At the r²SCAN level, TaThN₃ (space group R3c) shows a density ρ of 11.39 g/cm³, an energy above the lowest-energy combination of other phases of 12 meV atom⁻¹ and an atomization energy per atom of 7.35 eV per atom.

At the HSE level, V₂Tl₃NaO₆F₂ (space group P-3m1) shows a theoretical band-gap energy of 4.31 eV.

At the GGA-PBE level, Na2Gd2MgS5 (space group Cmcm) shows an E_f of -1.70 eV per atom.

At the r2SCAN+U level, FeSbO₃F (space group Amm2) shows a cell volume per atom of 11.9 Å³ per atom.